a Pca2_1 HfO2 (100) slab in vacuum (6 cation layers) (ε_biaxial = +1.5%, bare slab, polar axis ∥ [001]) was studied in PBEsol on r²SCAN+rVV10 geometries (remark: not checked against measurements), where its E_bulk(parent crystal, same strain) − E_bulk(monoclinic P21/c, unstrained) equals 79.5 meV per cation.
Within r²SCAN+rVV10, a free-standing (010) film of 6 cation layers cut from polar orthorhombic (Pca21) ZrO2 (polar axis c, at +1.5% biaxial strain, bare) (remark: not checked against measurements) is found to have an E_bulk(parent crystal, same strain) − E_bulk(monoclinic P21/c, unstrained) of 52.3 meV per cation.
a free-standing (112) film of 8 cation layers cut from tetragonal (P42/nmc) Hf0.5Zr0.5O2 (indexed on a 3.6 × 3.6 × 5.2 Å cell, Hf and Zr in alternate planes, at +1.5% biaxial strain, bare) was studied in LDA on r²SCAN+rVV10 geometries (remark: not checked against measurements), where its E_bulk(parent crystal, same strain) − E_bulk(monoclinic P21/c, unstrained) equals 113.6 meV per cation.